First-principles data

formula & symmetry & functional & remark & net spin moment [μB/atom] \\
\hline
ErGa$_{2}$Pd & Cmcm & r²SCAN & 4f moments left out & 0.00 \\
C$_{4}$PtTa$_{4}$ & I4/m & PBEsol & - & 0.00 \\
CuNi$_{3}$Zn$_{4}$ & I4/mmm & r²SCAN & - & 0.00 \\
Au$_{4}$CsMg$_{2}$ & P4/mmm & PBEsol & - & 0.00 \\